Computed values

La2PdIn in No. 123 by DFT-r2SCAN => shear modulus G 16.9 GPa, elastic modulus 46.4 GPa, transverse contraction ratio 0.37, ρ_calc 7.47 g/cm3, incompressibility K 58.6 GPa, universal anisotropy index A^U 0.23
LiMnCl3 in R-3 by r2SCAN+U => net magnetization 0.00 μB per atom
C9H7BrO2 in No. 1 by r2SCAN+rVV10 => E_form -0.12 eV per atom
GdIr2Si2 in P4/nmm by DFT-r2SCAN => d ln M/d ln V 0.03, incompressibility K 191 GPa
ZnGe13Si17P in No. 1 by DFT-r2SCAN => DOS at the Fermi level 0.15 per eV per atom
MoFe2Pt8 in No. 12 by DFT-r2SCAN => unsigned on-site spin magnetic moment (Fe, w/ SOC) 3.44 μB, total m_s (with SOC) 8.09 μB per formula unit
BaPdZnSn2 in No. 129 by DFT-r2SCAN => shear modulus G 26.0 GPa, elastic modulus 68.4 GPa, transverse contraction ratio 0.32, ρ_calc 7.27 g/cm3, incompressibility K 61.9 GPa, universal anisotropy index A^U 0.17
Y2MnAgC in No. 123 by DFT-r2SCAN => single-crystal elastic constant C11 198 GPa, single-crystal elastic constant C12 32.0 GPa, single-crystal elastic constant C13 39.6 GPa, single-crystal elastic constant C33 214 GPa, single-crystal elastic constant C44 47.1 GPa, single-crystal elastic constant C66 44.1 GPa
CdBeSe2 in No. 33 by r2SCAN + spin-orbit coupling => split-off energy Δ_so 0.39 eV, magnitude of the valence-band spin splitting 0.00 meV, conduction band spin-splitting energy 0.00 meV
ZrCo2Zn in P4/mmm by DFT-r2SCAN => real part of the dielectric constant at a wavelength of 633 nm 7.2, ε″(633 nm) 27
ScCd2Sn in No. 123 by DFT-r2SCAN => number of 3d electrons per scandium atom in filled states 2.2, occupied Sc 3d band center relative to the Fermi level -1.72 eV, number of 4d electrons per cadmium atom in filled states 10, occupied Cd 4d band center relative to the Fermi level -9.41 eV, number of 5s electrons per tin atom in filled states 1.6, occupied Sn 5s band center relative to the Fermi level -7.77 eV
FeCoIr3 in No. 160 by DFT-r2SCAN => d_NN(Co–Ir) 2.58 Å, d_NN(Fe–Ir) 2.61 Å
C12H10Br2N2Zn in No. 2 by r2SCAN+rVV10 => shear modulus G 4.5 GPa, elastic modulus 12.1 GPa, transverse contraction ratio 0.35, ρ_calc 2.15 g/cm3, incompressibility K 12.8 GPa, universal anisotropy index A^U 2.0
MgFeF4 in No. 2 by DFT-HSE06 => computed E_g 3.90 eV
Li2CePuF8 in No. 82 by r2SCAN+U => Ce atomic magnetic moment μ(Ce) 0.95 μB, Pu atomic magnetic moment μ(Pu) 4.45 μB
Li2SrUF8 in I-4 by r2SCAN+U => E_form -3.81 eV per atom
Hf3Re2Tl in No. 123 by DFT-r2SCAN => hafnium 5d density of states at the Fermi energy per eV per hafnium atom 0.43, rhenium 5d density of states at the Fermi energy per eV per rhenium atom 0.30, thallium 6s density of states at the Fermi energy per eV per thallium atom 0.011, thallium 6p density of states at the Fermi energy per eV per thallium atom 0.25
Li3VO4·6H2O in No. 146 by DFT-r2SCAN => energy spacing of the two uppermost valence bands 0.00 eV
Mn5VCl12 in C2/m by r2SCAN+U+rVV10 shifted to the HSE06 gap => static index of refraction (electronic only) 1.83, electronic part of the relative permittivity (ε_el) 3.33, 589 nm refractive index 1.86, birefringence in the long-wavelength limit 0.054, birefringence at a wavelength of 589 nm 0.060, constringence 39
La2NiCuC in No. 123 by DFT-r2SCAN => size of the Ni NMR quadrupolar coupling C_Q 24.5 MHz, highest nuclear quadrupole resonance frequency of nickel 12.3 MHz, V_zz(Cu) -1.07 ×10²¹ V/m², η_Q(Cu) 0.00, size of the Cu NMR quadrupolar coupling C_Q 5.69 MHz, highest nuclear quadrupole resonance frequency of copper 2.84 MHz
CaLaGa4 in Immm by DFT-r2SCAN => average Bader charge of Ca 1.41 e, average Bader charge of La 1.49 e, average Bader charge of Ga -0.72 e
SrSeF in No. 71 by DFT-r2SCAN => avg. Bader vol. (Sr) 18.1 Å^3, avg. Bader vol. (Se) 31.8 Å^3, avg. Bader vol. (F) 16.6 Å^3
Pd3Au2Al2 in No. 12 by DFT-r2SCAN => palladium 4d density of states at the Fermi energy per eV per palladium atom 0.23, gold 5d density of states at the Fermi energy per eV per gold atom 0.075, aluminum 3p density of states at the Fermi energy per eV per aluminum atom 0.32
B2 AgCd by DFT-r2SCAN => real part of the dielectric constant at a wavelength of 633 nm -5.4, ε″(633 nm) 8.5
C38H28N2O8 in No. 2 by r2SCAN+rVV10 => number of 2p electrons per carbon atom in filled states 2.7, C 2p-band center vs. VBM (occupied states) -4.59 eV, number of 1s electrons per hydrogen atom in filled states 0.7, H 1s-band center vs. VBM (occupied states) -5.73 eV, number of 2p electrons per oxygen atom in filled states 4.7, O 2p-band center vs. VBM (occupied states) -3.74 eV
CsCoPu2S4 in Cmcm by DFT-r2SCAN => unsigned on-site spin magnetic moment (Co, w/ SOC) 1.91 μB, unsigned on-site spin magnetic moment (Pu, w/ SOC) 4.60 μB
Cs2UBr2Cl4 in No. 139 by r2SCAN+U => net magnetization 0.22 μB per atom
ScTiCu4Ga2 in No. 123 by DFT-r2SCAN => number of 3d electrons per scandium atom in filled states 2.1, occupied Sc 3d band center relative to the Fermi level -2.50 eV, number of 3d electrons per titanium atom in filled states 3.1, occupied Ti 3d band center relative to the Fermi level -2.27 eV, number of 3d electrons per copper atom in filled states 9.7, occupied Cu 3d band center relative to the Fermi level -3.75 eV
FeSe2F2 in No. 65 by r2SCAN+rVV10 => avg. Bader vol. (Fe) 12.5 Å^3, avg. Bader vol. (Se) 26.1 Å^3, avg. Bader vol. (F) 14.8 Å^3
C22H34Al2N2 in No. 2 by r2SCAN+rVV10 => d_NN(H–C) 1.08 Å, d_NN(N–C) 1.29 Å, smallest carbon–carbon separation d_min 1.38 Å, d_NN(Al–C) 1.99 Å
CsNiHfS3 in No. 2 by DFT-r2SCAN => mean-field estimate of the ordering temperature 611 K, θ_CW 403 K, magnon band width 687 meV, maximum magnon propagation speed 40 km s⁻¹, minimum magnon velocity v_min 2.2 km s⁻¹
In2SiSe3 in No. 2 by r2SCAN+rVV10 => hull distance 149 meV atom⁻¹, cohesive energy E_c 3.47 eV per atom, ρ_calc 4.96 g/cm3